First-principles data

r2SCAN+rVV10//rev-vdW-DF2 run on atomic fluorine adsorbed on ruthenium (0001) with fluorine preadsorbed at 9.8 atoms/nm², A = 1.02 nm² (remark: the same calculation in rev-vdW-DF2 missed its lab check on clean surfaces) finished: adsorption energy (negative values indicate binding) = -3.65 eV, change in adsorption energy relative to the clean surface (positive = weaker binding) = 0.57 eV
ωB97M-V//r2SCAN+rVV10 run on AlCl3 adsorption complex on an amorphous SiO2 surface carrying Si-CH3 groups (4.1 groups/nm²), molecular adsorption, coverage 0.69 nm⁻² (remark: not checked against measurements; one small patch, and a learned potential made the glass; counts from the monomer, though the vapour can be largely dimers) finished: E_ads (negative for stable adsorption) = -1.38 eV
HSE06-D3//r2SCAN+rVV10 run on ZnCl2 + bare wurtzite ZnO(10-10) system, molecular adsorption, coverage 0.75 nm⁻² (remark: not checked against measurements) finished: E_ads (negative for stable adsorption) = -2.95 eV
r2SCAN+rVV10//rev-vdW-DF2 run on Al(acac)I2 adsorbed on Al/Ir-terminated IrAl(110), acac: acetylacetonate (remark: the same calculation in rev-vdW-DF2 missed its lab check; some starts fell apart, so it may be short-lived) finished: adsorption energy (negative values indicate binding) = -2.87 eV, formation energy E_f with respect to solid aluminum and gaseous CH4, H2O, HI and H2 = -1.00 eV
ωB97M-V//r2SCAN+rVV10 run on SF6 adsorbed on Si(100)-(2×1), with one H on each dimer atom, coverage 0.85 per nm², intact (remark: not checked against measurements; at best metastable, as a reacted form is lower in r2SCAN+rVV10) finished: E_ads (negative for stable adsorption) = -0.25 eV
RPBE-D3//r2SCAN+rVV10 run on C2H2 adsorbed on β-Si3N4(0001) with 6.0 NH2 and 6.0 NH per nm², coverage 0.67 per nm², intact (remark: not checked against measurements) finished: E_ads (negative for stable adsorption) = -0.27 eV
r2SCAN+rVV10 run on EtCOOH adsorbed on bare Ir(111), molecular adsorption, coverage 0.98 nm⁻² (remark: this method missed its lab check) finished: E_ads (negative for stable adsorption) = -1.06 eV
RPBE-D3//r2SCAN+rVV10 run on HNMe2 adsorbed on bare β-Ga2O3(010), molecular adsorption, coverage 0.73 nm⁻² (remark: the surface is metastable, as it has a lower form) finished: E_ads (negative for stable adsorption) = -1.95 eV